Calculated properties

compound, symmetry, case, theory, remark, phonon thermal conductivity at 300 K with mean free paths limited to 20 nm by boundary scattering [W/m-K], phonon thermal conductivity at 300 K with mean free paths limited to 100 nm by boundary scattering [W/m-K], phonon thermal conductivity at 300 K with mean free paths limited to 1000 nm by boundary scattering [W/m-K]
3C-silicon carbide, F-43m, "Cu_C, q = +3, Cu relaxed into a vacancy–Cu_i-like complex, phonon–electron scattering omitted, n_def = 1 × 10^20 cm^-3", PBEsol (partly with r2SCAN force constants) + T-matrix and Boltzmann transport, "the same calculation in r2SCAN missed its lab check on dopants that give free carriers; the defect's scattering is probably a little low; may not be converged in the phonon mesh; from a small supercell, whose images affect the defect strongly", 26.0, 48.9, 72.1